Q: What does B3LYP-D4/C-PCM with 12 explicit outer waters give for the water-solvated [Ni(C$_7$H$_4$O$_3$)(H$_2$O)$_4$] complex (octahedral, triplet, ligand bound by 1 carboxyl O and 1 phenolic O; ligand, in any protonation state: salicylate)?
A: The mean nickel–carboxyl oxygen bond length is 2.026 angstrom, the mean bond length from Ni to the ligand's phenolic O is 2.036 Å, the average Ni–OH₂ bond length is 2.131 angstrom, the total number of HBs donated to the outer solvating waters is 8 and the no. of H-bonds accepted from outer H₂O is 8.